GeCN3H6I3 in P21/c, point defect Ga(Ge) by r²SCAN+rVV10, against HSE06's band edges -> defect's deepest level, from the nearer band edge 1.07 eV, defect's donor level, below the conduction-band bottom 2.34 eV, dopant acceptor level above the valence-band top 1.07 eV
Ag2GeTe2Se in Cmc21, point defect H(i) by r²SCAN+rVV10, against HSE06's band edges -> defect's deepest level, from the nearer band edge 0.27 eV, defect's donor level, below the conduction-band bottom 0.33 eV, defect's acceptor level, above the valence-band top 0.27 eV, formation energy of interstitial H⁺ at the valence-band top 1.07 eV
Sr3P2 (tristrontium diphosphide) in C2/m, point defect Ge(P) by r²SCAN+rVV10, against HSE06's band edges -> defect's deepest level, from the nearer band edge 0.99 eV, Ge's donor level below the conduction-band bottom 1.71 eV, height of Ge's acceptor level above the valence-band top 1.26 eV
bixbyite In2O3 in Ia-3, interstitial In by r²SCAN, against HSE06's band edges -> defect's deepest level, from the nearer band edge 0.11 eV